First-principles data

1. initially bare Mo(110), then modified (added N: 4.8 per nm²), recoil ejection of N from the surface, kick along the outward normal to the N atom, which has 3 N-Mo bonds to the surface and is outermost, 0.84 nm² cell at 0 K, one trajectory after a recoil of 7.613 eV: r2SCAN molecular dynamics magnetic moment from the spin density inside the N's atomic spheres at a simulation time of 5.48 fs 0.00 Bohr magnetons, magnetic moment from the spin density inside the N's atomic spheres at a simulation time of 12.61 fs 0.00 Bohr magnetons, magnetic moment from the spin density inside the N's atomic spheres at a simulation time of 23.8 fs 1.54 Bohr magnetons, magnetic moment from the spin density inside the N's atomic spheres at a simulation time of 39.74 fs 1.76 Bohr magnetons, magnetic moment from the spin density inside the N's atomic spheres at a simulation time of 59.39 fs 1.86 Bohr magnetons